Computed values

r²SCAN gives tetragonal La2ScIr3Ge4 (space group #115) a reflectance (450 nm) of 44 %, a reflectance (550 nm) of 44 %, a reflectance (633 nm) of 48 % and a reflectance (650 nm) of 49 %.
r²SCAN gives tetragonal Sr2Pd4In3Ge (space group #115) a reflectance (450 nm) of 51 %, a reflectance (550 nm) of 71 %, a reflectance (633 nm) of 76 % and a reflectance (650 nm) of 76 %.
r2SCAN+rVV10 gives hexagonal CaAs (space group #194) a reflectance (450 nm) of 41 %, a reflectance (550 nm) of 33 %, a reflectance (633 nm) of 46 % and a reflectance (650 nm) of 46 %.
r²SCAN predicts that hexagonal LaFeNi4 (space group #187) has a reflectance (450 nm) of 59 %, a reflectance (550 nm) of 61 %, a reflectance (633 nm) of 64 % and a reflectance (650 nm) of 64 %.
r²SCAN predicts that tetragonal LiV4Ru5 (space group #123) has a reflectance (450 nm) of 64 %, a reflectance (550 nm) of 64 %, a reflectance (633 nm) of 63 % and a reflectance (650 nm) of 63 %.
r²SCAN gives TaNi3 (space group Pmmn) a reflectance (450 nm) of 57 %, a reflectance (550 nm) of 55 %, a reflectance (633 nm) of 54 % and a reflectance (650 nm) of 54 %.
r²SCAN predicts that hexagonal HfTiZn6 (space group #187) has a reflectance (450 nm) of 50 %, a reflectance (550 nm) of 49 %, a reflectance (633 nm) of 53 % and a reflectance (650 nm) of 54 %.
r²SCAN gives hexagonal GaZr3N2 (space group #194) a reflectance (450 nm) of 60 %, a reflectance (550 nm) of 64 %, a reflectance (633 nm) of 59 % and a reflectance (650 nm) of 59 %.
r²SCAN gives tetragonal MgMn2AlGe2 (space group #99) a reflectance (450 nm) of 49 %, a reflectance (550 nm) of 55 %, a reflectance (633 nm) of 51 % and a reflectance (650 nm) of 50 %.
r²SCAN predicts that orthorhombic TaAlSi (space group #43) has a reflectance (450 nm) of 44 %, a reflectance (550 nm) of 48 %, a reflectance (633 nm) of 50 % and a reflectance (650 nm) of 50 %.
r²SCAN gives tetragonal Pd9Ag2Sb (space group #123) a reflectance (450 nm) of 59 %, a reflectance (550 nm) of 61 %, a reflectance (633 nm) of 65 % and a reflectance (650 nm) of 66 %.
r²SCAN predicts that CuGaAl4 (space group C2/m) has a reflectance (450 nm) of 82 %, a reflectance (550 nm) of 83 %, a reflectance (633 nm) of 82 % and a reflectance (650 nm) of 82 %.
r²SCAN gives Ta6GaSb (space group Pm-3) a reflectance (450 nm) of 52 %, a reflectance (550 nm) of 55 %, a reflectance (633 nm) of 57 % and a reflectance (650 nm) of 57 %.
r²SCAN predicts that tetragonal Y2BC2 (space group #139) has a reflectance (450 nm) of 27 %, a reflectance (550 nm) of 38 %, a reflectance (633 nm) of 39 % and a reflectance (650 nm) of 39 %.
r²SCAN gives tetragonal MgNiSn4 (space group #140) a reflectance (450 nm) of 69 %, a reflectance (550 nm) of 69 %, a reflectance (633 nm) of 67 % and a reflectance (650 nm) of 66 %.
r²SCAN gives rhombohedral Ni2AuSn2Sb2 (space group #166) a reflectance (450 nm) of 61 %, a reflectance (550 nm) of 63 %, a reflectance (633 nm) of 64 % and a reflectance (650 nm) of 64 %.
r²SCAN gives Cu3Zn2 (space group C2/m) a reflectance (450 nm) of 46 %, a reflectance (550 nm) of 84 %, a reflectance (633 nm) of 94 % and a reflectance (650 nm) of 95 %.
r²SCAN gives hexagonal Hf6Sn2B (space group #189) a reflectance (450 nm) of 44 %, a reflectance (550 nm) of 56 %, a reflectance (633 nm) of 55 % and a reflectance (650 nm) of 56 %.
r²SCAN predicts that FeAu4 (space group I4/mmm) has a reflectance (450 nm) of 55 %, a reflectance (550 nm) of 54 %, a reflectance (633 nm) of 68 % and a reflectance (650 nm) of 70 %.
r²SCAN gives tetragonal Y2Ni3CuAs4 (space group #115) a reflectance (450 nm) of 49 %, a reflectance (550 nm) of 51 %, a reflectance (633 nm) of 50 % and a reflectance (650 nm) of 50 %.
r²SCAN gives WNiRhIr (space group I-4m2) a reflectance (450 nm) of 61 %, a reflectance (550 nm) of 56 %, a reflectance (633 nm) of 58 % and a reflectance (650 nm) of 58 %.
r²SCAN predicts that monoclinic Nb4CN (space group #12) has a reflectance (450 nm) of 52 %, a reflectance (550 nm) of 52 %, a reflectance (633 nm) of 52 % and a reflectance (650 nm) of 53 %.
r²SCAN predicts that orthorhombic MgPtP (space group #26) has a reflectance (450 nm) of 43 %, a reflectance (550 nm) of 43 %, a reflectance (633 nm) of 43 % and a reflectance (650 nm) of 42 %.
r²SCAN gives CaRuRhC2 (space group I-4m2) a reflectance (450 nm) of 36 %, a reflectance (550 nm) of 39 %, a reflectance (633 nm) of 41 % and a reflectance (650 nm) of 41 %.
r2SCAN+rVV10 gives tetragonal indium(I) selenide (In2Se) (space group #141) a reflectance (450 nm) of 56 %, a reflectance (550 nm) of 50 %, a reflectance (633 nm) of 53 % and a reflectance (650 nm) of 53 %.
r²SCAN predicts that orthorhombic SrNiSn2 (space group #62) has a reflectance (450 nm) of 49 %, a reflectance (550 nm) of 49 %, a reflectance (633 nm) of 44 % and a reflectance (650 nm) of 45 %.
r²SCAN predicts that tetragonal Sr2Au4Zn2Ga (space group #139) has a reflectance (450 nm) of 58 %, a reflectance (550 nm) of 53 %, a reflectance (633 nm) of 65 % and a reflectance (650 nm) of 68 %.
r²SCAN predicts that monoclinic BaNi2Bi2 (space group #12) has a reflectance (450 nm) of 37 %, a reflectance (550 nm) of 38 %, a reflectance (633 nm) of 40 % and a reflectance (650 nm) of 42 %.
r²SCAN gives orthorhombic SrCa2Pd (space group #62) a reflectance (450 nm) of 46 %, a reflectance (550 nm) of 62 %, a reflectance (633 nm) of 69 % and a reflectance (650 nm) of 70 %.
r2SCAN+rVV10 gives rock-salt EuSe (space group Fm-3m) a reflectance (450 nm) of 18 %, a reflectance (550 nm) of 16 %, a reflectance (633 nm) of 15 % and a reflectance (650 nm) of 15 %.
r²SCAN gives orthorhombic Nb2MnRh3 (space group #65) a reflectance (450 nm) of 60 %, a reflectance (550 nm) of 60 %, a reflectance (633 nm) of 60 % and a reflectance (650 nm) of 60 %.
r²SCAN predicts that monoclinic Ag2Zn3Al (space group #12) has a reflectance (450 nm) of 80 %, a reflectance (550 nm) of 78 %, a reflectance (633 nm) of 79 % and a reflectance (650 nm) of 79 %.